crystal & symmetry & system & method & remark & result \\
\hline
CF3 on amorphous Al2O3 with 7.2 OH/nm² & - & coverage 0.90 per nm², intact & r²SCAN+rVV10 & one small patch, and a learned potential made the glass; the surface is metastable, as it has a lower form & adsorbate charge state from Bader charge analysis (net charge, electron gain negative) -0.05 e; adsorption-induced change in vacuum level, ΔE_vac 0.00 eV; absolute Hirshfeld spin moment of the adsorbate 0.94 Bohr magnetons \\
near-interface B_C in SiO2/4H-SiC (polar faces) & - & 1.3 Å into the 4H-SiC from interface 1, the Si face, (0001), of 4H-SiC against SiO2, at a site bonded to 4 Si & HISS & one site in one model; one charge is only metastable; includes a wider rearrangement of the stack; the same calculation in HSE06 missed its lab check & +1/0 trap level above the valence band edge of 4H-SiC -0.67 eV \\
rhodium silicide (RhSi) & Pnma, No. 62 & diffusion of interstitial iron, axes b < a < c & optB86b-vdW on r²SCAN geometries & not checked against measurements & diffusion barrier along [010] 1.61 eV; migration energy in the (100) plane 2.02 eV; migration energy for three-dimensional diffusion 2.25 eV; dissolution energy of Fe at the rate-limiting saddle point (reference: bulk iron) 3.58 eV \\
Pt & Fm-3m & Ge migration by the vacancy mechanism, path: the lowest for long-range travel, on Pt's site, paired with a vacancy of Pt & DFT-PBEsol & this method missed its lab check & migration volume (positive if pressure raises the barrier) 2.3 Å³; minimum ∂Em/∂ε_biax over orientations, (111) plane, tensile strain positive -73 meV/%; biaxial strain sensitivity of the activation energy for migration, (111) plane, tension positive, signed maximum over orientations 27 meV/%; minimum strain derivative of the migration barrier over orientations, uniaxial stress along [100] (tensile strain positive) -62 meV/%; (∂Em/∂ε)_max over orientations, uniaxial stress along [100], tension positive 20 meV/% \\
non-crystalline In2O3 & - & O atom (bonded to 3 In at 2.10 to 2.11 Å), defect-free, quenched sample 5 & LAK on r²SCAN geometries & such values missed their lab check; a learned potential made the glass & nuclear quadrupole coupling constant C_Q of ¹⁷O 4.24 MHz \\
gaseous InFCl2 & - & name: dichlorofluoroindium & binary-encounter-Bethe (BEB) theory on G0W0 levels//ωB97X-D3(BJ) & not checked against measurements & electron-impact total ionization cross section (TICS) at 15 eV 1.07 Å²; electron-impact total ionization cross section (TICS) at 20 eV 3.56 Å²; electron-impact total ionization cross section (TICS) at 30 eV 6.96 Å²; electron-impact total ionization cross section (TICS) at 50 eV 10.2 Å²; electron-impact total ionization cross section (TICS) at 70 eV 11.1 Å²; electron-impact total ionization cross section (TICS) at 100 eV 11.1 Å² \\
interstitial H near the interface of amorphous La2O3 on amorphous SiO2 & - & 4.0 Å into the amorphous La2O3 from interface 1, bonded to 1 La + 1 O at charge +1, bonded to 3 La at charge -1, Fermi level at the VBM of amorphous La2O3, against H2 molecules & HISS & one site in one model; includes a wider rearrangement of the stack; not checked against measurements & E^f (q = -1) 3.83 eV \\
amorphous indium zinc oxide with an atomic In:Zn ratio of 1:5 & - & O atom (bonded to 4 Zn; 3.15 Å from the defect) at interstitial H (charge +1; as a hydroxyl; nearest metals Zn at 2.3 Å, Zn at 2.4 Å, Zn at 2.5 Å, Zn at 2.5 Å and Zn at 2.8 Å) & LAK on r²SCAN geometries & such values missed their lab check; a learned potential made the glass; the sign means little, as η is near 1 & nuclear quadrupole coupling constant C_Q of ¹⁷O -2.77 MHz \\